First-principles data

| Formula | Space group | System | Functional | Remark | Result |
|---|---|---|---|---|---|
| LaCuZnP2 | P3m1 | holes | HSE06 + SOC | - | Seebeck coefficient at 300 K (doping 1e+18 per cm³) 429 μV/K; Seebeck coefficient at 300 K (doping 1e+19 per cm³) 238 μV/K; Seebeck coefficient at 300 K (doping 1e+20 per cm³) 100 μV/K; Seebeck coefficient at 300 K (doping 1e+21 per cm³) 39 μV/K |
| SrCaF₄ | R3̄m, rhombohedral | CB electrons | r²SCAN + SOC | - | Seebeck coefficient at 300 K (doping 1e+18 per cm³) -415 μV/K; Seebeck coefficient at 300 K (doping 1e+19 per cm³) -223 μV/K; Seebeck coefficient at 300 K (doping 1e+20 per cm³) -74 μV/K |
| Dy₃InC | Pm3̄m, cubic | holes | r²SCAN + SOC | The undoped crystal's own electrons and holes change the coefficient by 10 μV/K or more up to 10²⁰ per cm³ at 300 K, up to 10²⁰ at 600 K and up to 10²¹ at 900 K, and the second set's often at heavier doping and lower temperature too. Those values, of which some even have their sign reversed, hang on the overlap, and on giving electrons and holes the same relaxation time. r2SCAN can close a real gap. In the DFT code and without spin-orbit coupling, HSE06 gives these bands no gap | Seebeck coefficient at 300 K (doping 1e+18 per cm³) -45 μV/K; Seebeck coefficient at 300 K (doping 1e+19 per cm³) -41 μV/K; Seebeck coefficient at 300 K (doping 1e+20 per cm³) 3 μV/K; Seebeck coefficient at 300 K (doping 1e+21 per cm³) 52 μV/K |
| InGaAl₂O₆ | C2/c, monoclinic | CB electrons | HSE06 + SOC | - | Seebeck coefficient at 300 K (doping 1e+18 per cm³) -363 μV/K; Seebeck coefficient at 300 K (doping 1e+19 per cm³) -177 μV/K; Seebeck coefficient at 300 K (doping 1e+20 per cm³) -51 μV/K |
| C₅H₈LiNO₄ | P1, triclinic | holes | HSE06 + SOC | - | Seebeck coefficient at 300 K (doping 1e+18 per cm³) 738 μV/K; Seebeck coefficient at 300 K (doping 1e+19 per cm³) 539 μV/K; Seebeck coefficient at 300 K (doping 1e+20 per cm³) 341 μV/K; Seebeck coefficient at 300 K (doping 1e+21 per cm³) 138 μV/K |
| SrBiVO₅ | P1̄, triclinic | CB electrons | HSE06 + SOC | - | Seebeck coefficient at 300 K (doping 1e+18 per cm³) -666 μV/K; Seebeck coefficient at 300 K (doping 1e+19 per cm³) -468 μV/K; Seebeck coefficient at 300 K (doping 1e+20 per cm³) -274 μV/K; Seebeck coefficient at 300 K (doping 1e+21 per cm³) -104 μV/K |
| RhAsSe | P2₁3, cubic | holes | HSE06 + SOC | - | Seebeck coefficient at 300 K (doping 1e+18 per cm³) 569 μV/K; Seebeck coefficient at 300 K (doping 1e+19 per cm³) 372 μV/K; Seebeck coefficient at 300 K (doping 1e+20 per cm³) 187 μV/K; Seebeck coefficient at 300 K (doping 1e+21 per cm³) 52 μV/K |
| CuAlZrS₄ | Imma, orthorhombic | holes | r²SCAN + SOC | The undoped crystal's own electrons and holes change the coefficient by 10 μV/K or more up to 10¹⁸ per cm³ at 300 K, up to 10¹⁹ at 600 K and up to 10²⁰ at 900 K, and the second set's often at heavier doping and lower temperature too. Those values, of which some even have their sign reversed, hang on the gap, and on giving electrons and holes the same relaxation time. r2SCAN usually makes a gap too narrow. HSE06 gives these bands a gap of 0.86 eV | Seebeck coefficient at 300 K (doping 1e+18 per cm³) 465 μV/K; Seebeck coefficient at 300 K (doping 1e+19 per cm³) 355 μV/K; Seebeck coefficient at 300 K (doping 1e+20 per cm³) 187 μV/K; Seebeck coefficient at 300 K (doping 1e+21 per cm³) 55 μV/K |
| Rb₂Si₂O₅ | C2/c, monoclinic | holes | r²SCAN + SOC | The holes are so heavy that they may hop rather than move in bands, which the calculation assumes | Seebeck coefficient at 300 K (doping 1e+18 per cm³) 709 μV/K; Seebeck coefficient at 300 K (doping 1e+19 per cm³) 510 μV/K; Seebeck coefficient at 300 K (doping 1e+20 per cm³) 312 μV/K; Seebeck coefficient at 300 K (doping 1e+21 per cm³) 116 μV/K |
| SnSbBS₄ | P2₁, monoclinic | holes | HSE06 + SOC | - | Seebeck coefficient at 300 K (doping 1e+18 per cm³) 594 μV/K; Seebeck coefficient at 300 K (doping 1e+19 per cm³) 396 μV/K; Seebeck coefficient at 300 K (doping 1e+20 per cm³) 202 μV/K; Seebeck coefficient at 300 K (doping 1e+21 per cm³) 43 μV/K |
| Cs₂PdAs₂ | Cmcm, orthorhombic | CB electrons | HSE06 + SOC | - | Seebeck coefficient at 300 K (doping 1e+18 per cm³) -586 μV/K; Seebeck coefficient at 300 K (doping 1e+19 per cm³) -389 μV/K; Seebeck coefficient at 300 K (doping 1e+20 per cm³) -204 μV/K; Seebeck coefficient at 300 K (doping 1e+21 per cm³) -66 μV/K |
| Ag2ZnSnTe4 | I-4 | holes | HSE06 + SOC | - | Seebeck coefficient at 300 K (doping 1e+18 per cm³) 404 μV/K; Seebeck coefficient at 300 K (doping 1e+19 per cm³) 227 μV/K; Seebeck coefficient at 300 K (doping 1e+20 per cm³) 92 μV/K; Seebeck coefficient at 300 K (doping 1e+21 per cm³) 28 μV/K |